DFT results

[G₀W₀@r2SCAN] BaBeF₄ (barium beryllium fluoride) [I4₁/a]: smallest direct quasiparticle gap from G0W0 on top of r2SCAN = 12.23 eV, smallest vertical gap minus band gap by single-shot GW on r2SCAN orbitals = 0.09 eV
[r²SCAN] SrPtIn [Pnma]: volume per atom = 24.5 A^3/atom
[r²SCAN] Mg₂SiO₄ (dimagnesium silicate) [P3̄m1]: ρ = 3.20 g/cm3, energy relative to the most stable decomposition products = 66 meV/atom, atomization energy per atom = 5.79 eV/atom [experimental value: Mg2SiO4 (forsterite (olivine type), Pnma): density = 3.2136 g/cm³ (298 K, X-ray density, X-ray diffraction)]
[r²SCAN] CaBeC [P63/mmc]: net magnetic moment μ = 0.00 Bohr magnetons per atom
[r2SCAN+rVV10] Ni₂Ga₂S₅ [P3̄m1]: largest site-resolved magnetic moment = 1.32 μB, magnetisation μ0M = 0.00 T, energetic preference for ferromagnetism over the lowest-lying alternative ordering = -192 meV per magnetic atom
[r²SCAN] RbCuF₄ [P4/mmm]: E_f = -2.19 eV/atom
[r2SCAN+rVV10] HgBr₂ (mercury dibromide) [C2/m]: net magnetic moment μ = 0.00 Bohr magnetons per atom
[r²SCAN] CdZnS₂ [I4̄2d]: ρ = 4.51 g/cm3, energy relative to the most stable decomposition products = 8 meV/atom, atomization energy per atom = 3.00 eV/atom
[r²SCAN] TiNb₂C₃ [P3̄m1]: calculated E_gap = 0.00 eV
[r2SCAN, at 0 K, by one route] SiO₂N [R3]: spontaneous electric polarisation (Ps) = 0.2 μC cm⁻²
[r2SCAN+U] CrVO₃ [R32]: largest site-resolved magnetic moment = 2.38 μB, magnetisation μ0M = 0.00 T, energetic preference for ferromagnetism over the lowest-lying alternative ordering = -35 meV per magnetic atom
[r²SCAN] LiPt₂Be [Fm3̄m]: net magnetic moment μ = 0.00 Bohr magnetons per atom